First-principles data

| compound | symmetry | system | functional | result |
|---|---|---|---|---|
| WSTe | R3m | - | r²SCAN+D3(BJ) | lattice parameter along the a axis 3.347 Å; c-axis lattice parameter 19.83 Å; ρ_calc 8.894 g cm⁻³; average nearest-neighbour interatomic distance 2.522 Å; avg. interlayer spacing 6.611 Å |
| KPt2Se3 | R-3m | - | PBE | lattice parameter along the a axis 7.530 Å; c-axis lattice parameter 19.70 Å |
| Ga2PAs | C2 | Ge incorporated on the P sublattice (site 3 of 3), 1-in-9 replacement | PBE | lattice parameter along the a axis 5.622 Å; lattice parameter b 17.00 Å; c-axis lattice parameter 5.626 Å; ⟨d⟩ from the doped site to its 4 NNs 2.450 Å; ΔV_atom/V_atom 0.832 % |
| zirconium orthogermanate | Cmmm | - | PBEsol | lattice parameter along the a axis 6.537 Å; lattice parameter b 6.678 Å; c-axis lattice parameter 3.060 Å; ρ_calc 5.664 g cm⁻³; average nearest-neighbour interatomic distance 1.942 Å; smallest interatomic separation 1.891 Å |